First-principles data

- BaAgSb [P6̄m2]: r2SCAN+rVV10 G 29.1 GPa, modulus of elasticity 72.1 GPa, negative ratio of transverse to axial strain 0.24, mass density 6.50 g/cm³, hydrostatic bulk modulus 43.8 GPa, universal anisotropy index (5G_V/GR + KV/KR − 6) 0.31
- TaGeAs [P4/nmm]: r2SCAN absolute value of the nuclear quadrupole coupling constant of germanium 58.5 MHz, maximum germanium nuclear quadrupole resonance (NQR) frequency 9.75 MHz, principal component of the electric field gradient at the arsenic site -1.95 ×10²¹ V/m², EFG asymmetry parameter η at the As site 0.00, absolute value of the nuclear quadrupole coupling constant of arsenic 14.7 MHz, maximum arsenic nuclear quadrupole resonance (NQR) frequency 7.35 MHz
- BaCa₂Ag₉ [R3̄m]: r2SCAN bulk resistivity times mean free path along the axis where the product is largest 25.2 ×10⁻¹⁶ Ω m²
- Ti3Zn2Ga2 [Cmmm]: r2SCAN shortest Zn–Zn distance 2.40 Å, shortest Zn–Ga distance 2.56 Å, shortest Ti–Ti distance 2.76 Å
- CsMnGa2(PO4)3·2H2O [C2/c]: r2SCAN+U bulk modulus B0 78 GPa
- Ag₃Cr₃TiS₈ [Cm]: HSE06 calculated bandgap 1.5 eV
- ZnSb₂O(PO₄)₂ [P2₁2₁2₁]: r2SCAN calculated bandgap 4.2 eV
- Cs₂Hg₃Se₄ [Ibam]: r2SCAN+rVV10 average QTAIM atomic volume of Cs 37.0 Å³, average QTAIM atomic volume of Hg 26.6 Å³, average QTAIM atomic volume of Se 33.8 Å³
- NaLi₂GdBi₂ [P3̄m1]: r2SCAN shifted to the HSE06 gap calculated absorption onset energy minus bandgap 0.62 eV, direct absorption edge (α = 10 μm⁻¹) 1.29 eV, α at 589 nm (direct transitions only) 48 per μm, theoretical maximum power conversion efficiency of a 0.5 μm thick solar cell from direct absorption 1.8 %
- Cs2CdNp2S6 [C2/m]: r2SCAN+rVV10 average volume per atom 31 Å³ per atom
- Na₂Pd(OH)₆ [P3̄]: r2SCAN+rVV10 avg. Bader charge (Na) 0.89 e, avg. Bader charge (Pd) 1.53 e, avg. Bader charge (O) -1.14 e, avg. Bader charge (H) 0.59 e
- BaCuSi4O10 [P4/ncc]: r2SCAN+U O 2p PDOS per atom integrated over occupied states 5.2, O 2p-band center vs. VBM (occupied states) -3.37 eV
- MgFeP4O12 [C2/c]: r2SCAN+U elastic stiffness constant C11 91.8 GPa, elastic stiffness constant C12 36.1 GPa, elastic stiffness constant C13 42.8 GPa, elastic stiffness constant C22 143 GPa, elastic stiffness constant C23 64.9 GPa, elastic stiffness constant C33 117 GPa
- KTl₂PaF₈ [I4̄m2]: r2SCAN shortest Pa–F distance 2.22 Å, shortest K–F distance 2.76 Å, shortest Tl–F distance 2.79 Å
- La₃Zr [I4/mmm]: r2SCAN unscreened Drude ħω_p 4.11 eV, lowest plasmon frequency 10.36 eV, Q_LSP (−ε′/ε″) at 633 nm 0.61, absorptance averaged over the solar spectrum in the opaque limit 27 %, T_lum (film thickness 10 nm) 17 %, hyperbolic spectral bandwidth Δ(ħω) 0.00 eV
- In₃O₃N [Ima2]: r2SCAN N 2p PDOS per atom integrated over occupied states 4.2, occupied N 2p band centre relative to EF -2.11 eV
- SrSe₂ [Pnma]: r2SCAN+rVV10 electron effective mass along the b axis 0.24 m_0, electron effective mass along the a axis 0.49 m_0, c-axis electron effective mass 2.0 m_0
- (XeF₂)(IF₅) [I4/m]: r2SCAN+rVV10 elastic stiffness constant C16 0.7 GPa
- C₁₈F₁₆ [P1̄]: r2SCAN+rVV10 shifted to the HSE06 gap refractive index at 589 nm at 40° to the c axis 1.58, refractive index at 589 nm for light polarized at 35° to a 1.71, refractive index for 589 nm light polarised at an angle of 43° to the b-axis 1.93
- Rb₂AgSb [Cmcm]: HSE06 calculated bandgap 1.8 eV
- Ba₂Rh₄InSn₃ [P4̄m2]: r2SCAN bulk modulus B0 90 GPa
- Ba₃LaTe₄ [Cmmm]: r2SCAN+rVV10 (remark: metallic, and in good metals electrons carry most of the heat) ratio of bulk to shear moduli (K/G) 1.81, longitudinal speed of sound 3.49 km s⁻¹, vt 1.97 km s⁻¹, mean sound velocity vm 2.19 km s⁻¹, characteristic Debye temperature Θ 190 K, κph,min 0.35 W m-1 K-1
- YbGa₄Ge₂ [I4cm]: r2SCAN intraband plasma frequency 4.22 eV, Fermi velocity vF (rms) 6.00 ×10⁵ m/s, product of resistivity and mean free path 18.3 ×10⁻¹⁶ Ω m², minimum plasma energy ħω_p 2.46 eV, max. plasma freq. 4.87 eV, resistivity–mean free path product along the best axis 14.1 ×10⁻¹⁶ Ω m²
- D8m W₅Si₃: r2SCAN optical reflectivity R at 450 nm 51 %, optical reflectivity R at 550 nm 52 %, optical reflectivity R at 633 nm 58 %, optical reflectivity R at 650 nm 59 %